Within r2SCAN, Hf2ZrNi4As4 (Pm) (remark: metallic, and in good metals electrons carry most of the heat) is found to have a Pugh ratio (K/G) of 2.12, a longitudinal speed of sound of 5.08 km/s, a transverse elastic wave velocity v_t of 2.73 km/s, a mean acoustic wave velocity of 3.05 km/s, a Debye temp. of 361 K and a minimum phonon thermal conductivity of 0.93 W/(m·K).
Within r2SCAN, hexagonal Cu9Mg2Pr (#194) (remark: metallic, and in good metals electrons carry most of the heat) is found to have a Pugh ratio (K/G) of 2.43, a longitudinal speed of sound of 4.83 km/s, a transverse elastic wave velocity v_t of 2.49 km/s, a mean acoustic wave velocity of 2.79 km/s, a Debye temp. of 339 K and a minimum phonon thermal conductivity of 0.91 W/(m·K).
Within r2SCAN, monoclinic PtBa6O5 (#12) is found to have a Pugh ratio (K/G) of 2.33, a longitudinal speed of sound of 3.92 km/s, a transverse elastic wave velocity v_t of 2.05 km/s, a mean acoustic wave velocity of 2.29 km/s, a Debye temp. of 240 K and a minimum phonon thermal conductivity of 0.55 W/(m·K).
Within r2SCAN, orthorhombic PtPdLaCa (#38) (remark: metallic, and in good metals electrons carry most of the heat) is found to have a Pugh ratio (K/G) of 2.71, a longitudinal speed of sound of 3.56 km/s, a transverse elastic wave velocity v_t of 1.77 km/s, a mean acoustic wave velocity of 1.98 km/s, a Debye temp. of 204 K and a minimum phonon thermal conductivity of 0.47 W/(m·K).
Ba2MgSi2O7 (P-421m) was studied in r2SCAN, where its Pugh ratio (K/G) equals 2.07, its longitudinal speed of sound equals 5.92 km/s, its transverse elastic wave velocity v_t equals 3.21 km/s, its mean acoustic wave velocity equals 3.58 km/s, its Debye temp. equals 430 K and its minimum phonon thermal conductivity equals 1.1 W/(m·K).
monoclinic PdCuRbSe5 (#11) was studied in r2SCAN, where its Pugh ratio (K/G) equals 1.91, its longitudinal speed of sound equals 2.93 km/s, its transverse elastic wave velocity v_t equals 1.63 km/s, its mean acoustic wave velocity equals 1.81 km/s, its Debye temp. equals 182 K and its minimum phonon thermal conductivity equals 0.39 W/(m·K).
Mg6SiO8 (Fm-3m) was studied in r2SCAN, where its Pugh ratio (K/G) equals 1.31, its longitudinal speed of sound equals 9.56 km/s, its transverse elastic wave velocity v_t equals 5.87 km/s, its mean acoustic wave velocity equals 6.48 km/s, its Debye temp. equals 910 K and its minimum phonon thermal conductivity equals 2.6 W/(m·K).
Ti5Mn4Pt (P4/mmm) was studied in r2SCAN (remark: metallic, and in good metals electrons carry most of the heat), where its Pugh ratio (K/G) equals 1.67, its longitudinal speed of sound equals 5.40 km/s, its transverse elastic wave velocity v_t equals 3.12 km/s, its mean acoustic wave velocity equals 3.46 km/s, its Debye temp. equals 429 K and its minimum phonon thermal conductivity equals 1.1 W/(m·K).
Within r2SCAN, BaAg2Al6 (P4/mmm) (remark: metallic, and in good metals electrons carry most of the heat) is found to have a Pugh ratio (K/G) of 2.65, a longitudinal speed of sound of 4.54 km/s, a transverse elastic wave velocity v_t of 2.27 km/s, a mean acoustic wave velocity of 2.55 km/s, a Debye temp. of 277 K and a minimum phonon thermal conductivity of 0.67 W/(m·K).
Within r2SCAN, La2YMg3 (P4/mmm) (remark: metallic, and in good metals electrons carry most of the heat) is found to have a Pugh ratio (K/G) of 1.77, a longitudinal speed of sound of 3.99 km/s, a transverse elastic wave velocity v_t of 2.27 km/s, a mean acoustic wave velocity of 2.52 km/s, a Debye temp. of 241 K and a minimum phonon thermal conductivity of 0.49 W/(m·K).
Within r2SCAN, tetragonal Pt6VSc (#123) (remark: metallic, and in good metals electrons carry most of the heat) is found to have a Pugh ratio (K/G) of 2.23, a longitudinal speed of sound of 4.69 km/s, a transverse elastic wave velocity v_t of 2.48 km/s, a mean acoustic wave velocity of 2.78 km/s, a Debye temp. of 333 K and a minimum phonon thermal conductivity of 0.87 W/(m·K).
Within r2SCAN, BaMg2(PO4)2 (P-3) is found to have a Pugh ratio (K/G) of 2.90, a longitudinal speed of sound of 5.85 km/s, a transverse elastic wave velocity v_t of 2.85 km/s, a mean acoustic wave velocity of 3.20 km/s, a Debye temp. of 383 K and a minimum phonon thermal conductivity of 1.0 W/(m·K).
TiTa3Ge2C2 (P3m1) was studied in r2SCAN (remark: metallic, and in good metals electrons carry most of the heat), where its Pugh ratio (K/G) equals 2.30, its longitudinal speed of sound equals 5.36 km/s, its transverse elastic wave velocity v_t equals 2.81 km/s, its mean acoustic wave velocity equals 3.15 km/s, its Debye temp. equals 389 K and its minimum phonon thermal conductivity equals 1.1 W/(m·K).
Fe2BP3O12 (P63/m) was studied in r2SCAN+U, where its Pugh ratio (K/G) equals 1.56, its longitudinal speed of sound equals 6.49 km/s, its transverse elastic wave velocity v_t equals 3.82 km/s, its mean acoustic wave velocity equals 4.23 km/s, its Debye temp. equals 557 K and its minimum phonon thermal conductivity equals 1.5 W/(m·K).
Within r2SCAN+U, monoclinic TaFeMg2O6 (#11) is found to have a Pugh ratio (K/G) of 1.92, a longitudinal speed of sound of 7.13 km/s, a transverse elastic wave velocity v_t of 3.95 km/s, a mean acoustic wave velocity of 4.40 km/s, a Debye temp. of 601 K and a minimum phonon thermal conductivity of 1.8 W/(m·K).
Within r2SCAN, Y10Si3Se7 (C2/m) (remark: metallic, and in good metals electrons carry most of the heat) is found to have a Pugh ratio (K/G) of 1.51, a longitudinal speed of sound of 5.29 km/s, a transverse elastic wave velocity v_t of 3.13 km/s, a mean acoustic wave velocity of 3.47 km/s, a Debye temp. of 356 K and a minimum phonon thermal conductivity of 0.76 W/(m·K).
Within r2SCAN, orthorhombic Ni3La3Si7 (#38) (remark: metallic, and in good metals electrons carry most of the heat) is found to have a Pugh ratio (K/G) of 1.58, a longitudinal speed of sound of 6.07 km/s, a transverse elastic wave velocity v_t of 3.56 km/s, a mean acoustic wave velocity of 3.94 km/s, a Debye temp. of 452 K and a minimum phonon thermal conductivity of 1.1 W/(m·K).
Sr3Ca2Sb3 (P63/mcm) was studied in r2SCAN+rVV10, where its Pugh ratio (K/G) equals 1.41, its longitudinal speed of sound equals 4.05 km/s, its transverse elastic wave velocity v_t equals 2.44 km/s, its mean acoustic wave velocity equals 2.70 km/s, its Debye temp. equals 249 K and its minimum phonon thermal conductivity equals 0.48 W/(m·K).
orthorhombic Ru4Mn3V (#47) was studied in r2SCAN (remark: metallic, and in good metals electrons carry most of the heat), where its Pugh ratio (K/G) equals 1.91, its longitudinal speed of sound equals 6.19 km/s, its transverse elastic wave velocity v_t equals 3.44 km/s, its mean acoustic wave velocity equals 3.83 km/s, its Debye temp. equals 480 K and its minimum phonon thermal conductivity equals 1.3 W/(m·K).
hexagonal Sr3AsP2 (#189) was studied in r2SCAN+rVV10, where its Pugh ratio (K/G) equals 1.70, its longitudinal speed of sound equals 4.71 km/s, its transverse elastic wave velocity v_t equals 2.70 km/s, its mean acoustic wave velocity equals 3.00 km/s, its Debye temp. equals 291 K and its minimum phonon thermal conductivity equals 0.60 W/(m·K).
Within r2SCAN, tetragonal AlZnAg2 (#123) (remark: metallic, and in good metals electrons carry most of the heat) is found to have a Pugh ratio (K/G) of 3.50, a longitudinal speed of sound of 4.35 km/s, a transverse elastic wave velocity v_t of 1.98 km/s, a mean acoustic wave velocity of 2.23 km/s, a Debye temp. of 265 K and a minimum phonon thermal conductivity of 0.74 W/(m·K).
rhombohedral RhGaO3 (#148) was studied in r2SCAN, where its Pugh ratio (K/G) equals 2.56, its longitudinal speed of sound equals 7.06 km/s, its transverse elastic wave velocity v_t equals 3.58 km/s, its mean acoustic wave velocity equals 4.01 km/s, its Debye temp. equals 551 K and its minimum phonon thermal conductivity equals 1.7 W/(m·K).
Within r2SCAN, rhombohedral Li2BH6N (#148) is found to have a Pugh ratio (K/G) of 1.85, a longitudinal speed of sound of 5.65 km/s, a transverse elastic wave velocity v_t of 3.17 km/s, a mean acoustic wave velocity of 3.52 km/s, a Debye temp. of 508 K and a minimum phonon thermal conductivity of 1.6 W/(m·K).
trigonal VCoAsO6 (#163) was studied in r2SCAN+U, where its Pugh ratio (K/G) equals 2.25, its longitudinal speed of sound equals 7.00 km/s, its transverse elastic wave velocity v_t equals 3.70 km/s, its mean acoustic wave velocity equals 4.14 km/s, its Debye temp. equals 571 K and its minimum phonon thermal conductivity equals 1.7 W/(m·K).